Simulation summary

When AlTa2C MAX phase [No. 194] is calculated with PET-OMat-S (machine-learned potential), the atomic volume is 15 Å3/atom.
When hexagonal AlRbSi [No. 187] is calculated with optB88-vdW, the atomic volume is 31 Å3/atom.
We ran PET-OMat-S (machine-learned potential) on tetragonal Y2N [No. 141] and found that its atomic volume is 21 Å3/atom.
We ran hybrid DFT (HSE06) on cubic MgBa [No. 221] and found that its atomic volume is 42 Å3/atom.
We ran DFT (r2SCAN) on monoclinic Ga2Cu2STe3 [No. 5] (-1% equibiaxial strain in (001)) and found that its atomic volume is 25 Å3/atom.
We ran BEEF-vdW on monoclinic TlBi2O4F [No. 12] and found that its atomic volume is 16 Å3/atom.
We ran SG4 on trigonal Ga6N3PAs2 [No. 157] and found that its atomic volume is 16 Å3/atom.
We ran mBEEF on monoclinic KBr2 [No. 12] and found that its atomic volume is 39 Å3/atom.